{"formula": "ordered In0.5Ga0.5Se", "case": "freestanding sheet", "xc": "GGA-PBE", "remark": "doubtful", "E_vac − E_VBM [eV]": 5.84}
{"formula": "PbO (lead(II) oxide)", "case": "freestanding sheet", "xc": "rev-vdW-DF2", "E_vac − E_VBM [eV]": 4.72}
{"formula": "GeSb2Te4 (GST124)", "case": "freestanding sheet", "xc": "rSCAN", "remark": "doubtful", "E_vac − E_VBM [eV]": 4.73}
{"formula": "InBiS3", "case": "freestanding sheet", "xc": "SCAN", "remark": "doubtful", "E_vac − E_VBM [eV]": 6.42}
{"formula": "AsSbSTe2", "case": "freestanding sheet, +3.2% biaxial strain in its plane", "xc": "GGA-PBE", "remark": "doubtful", "E_vac − E_VBM [eV]": 6.03}
{"formula": "Cs2Se (cesium selenide)", "case": "freestanding sheet", "xc": "GGA-PBEsol", "E_vac − E_VBM [eV]": 2.43}
{"formula": "ordered Bi2Se0.5Te2.5", "case": "freestanding sheet, +2.4% uniaxial strain in its plane, at right angles to a shortest lattice vector", "xc": "HSE06@PBE", "E_vac − E_VBM [eV]": 5.55}
{"formula": "GeSb2Se2Te2", "case": "sheet, +1.2% biaxial strain in its plane", "xc": "rev-vdW-DF2", "remark": "doubtful", "E_vac − E_VBM [eV]": 6.03}